Simulation summary

The O_i (q = 0) defect in indium aluminum antimonide In4Al3Sb7 (Cm, No. 8) (42-atom simulation cell, with respect to the elemental phases) was studied in r²SCAN, where its E_form equals -2.13 eV.

Within PBEsol, Hf substituting for Ta in half-Heusler TaCoSn (F-43m) (1 in 8) (remark: doubtful) is found to have a net spin magnetisation per cell of 0.482 μB and a largest local spin magnetic moment μ_spin of 0.045 μB.

Within rVV10, a sheet of SiSe (Cmc2_1, No. 36) (1L) is found to have an energy of cleavage of 0.35 J m⁻².

Within r²SCAN, MgIn3Ga2O8 (Imm2) is found to have a D(E) averaged from about 0.4 eV below to about 0.4 eV above EF of 0.093 states/eV per atom and an excess enthalpy over a mechanical mixture of F-43m MgGa5O8 and F-43m MgIn5O8 of 18.26 meV/atom.

Within PET-MAD-S 1.6 (machine-learned potential), the (10-10) surface of Ga2AlAs3 (P31m) (18.0 Å film) is found to have a surface energy per unit area of 0.69 J m⁻².

Within HSE06, the La_V defect in scheelite-type YVO4 (I4_1/a, No. 88) (substituted fraction x = 1/4) (remark: doubtful) is found to have a calculated widest band gap in the vicinity of the Fermi level of 2.409 eV. When undoped YVO4 (I41/amd) is measured, the band gap is 3.5 eV (host of activated phosphor).

Within HSE12s, the Br_F defect (2-fold site) in iron silver fluoride FeAg3F7 (Cmmm, No. 65) (3.57% Br-doped) (remark: not the ground state) is found to have a net spin magnetisation per cell of 16 μB and a largest local spin magnetic moment μ_spin of 4.344 μB.

Within PBEsol, InGa3P3As(11-20) surface (R3m, No. 160) (t_film = 7.9 Å) is found to have a surface energy per unit area of 0.66 J m⁻².

The Vac_Zn (q = 0) defect in Cu9ZnGa2 intermetallic (P4/mmm, No. 123) (48-atom simulation cell, with respect to the elemental phases) was studied in HSE06 (remark: doubtful: it includes the strain energy of another functional's geometry), where its E_form equals 1.23 eV.

Within HSE06, the (100) surface of BaFe2Se4 (I4/m) (7.7 Å film) is found to have a largest local spin magnetic moment μ_spin of 3.027 μB.

MnP-type ZrTe (Pnma, No. 62) was studied in HSE06, where its D(E) averaged from about 0.4 eV below to about 0.4 eV above EF equals 0.346 states/eV per atom, its Hill shear modulus equals 52.71 GPa, its E_VRH equals 133.7 GPa, its Hill-averaged Poisson ratio equals 0.268, its polycrystalline longitudinal elastic wave velocity vl equals 4.713 km s⁻¹ and its vt (polycrystal) equals 2.651 km s⁻¹.

Within optB88-vdW, N substituting for C (site 5 of 6) in TiMo3Si2C6 (P3m1) (1 in 24) (remark: doubtful: the cells may differ in a second way, such as a distortion that only some of them made, so their differences needn't come from the stated change) is found to have a D(E) averaged from about 0.4 eV below to about 0.4 eV above EF of 0.421 states/eV per atom.